| crystal | space group | system | theory | defect formation energy with EF halfway between the VBM and CBM [eV] |
|---|---|---|---|---|
| MgGeTeO6 | P-31c | nitrogen substitutional on oxygen, μi fixed by the host's decomposition phases | r2SCAN with HSE06 band edges | 4.40 |
| SnPt2S6 | C2/m | nitrogen substitutional on sulfur, 4i site at (0.33, 0, 0.9), under the growth conditions most favorable for the defect | r2SCAN+rVV10 with HSE06 band edges | 3.44 |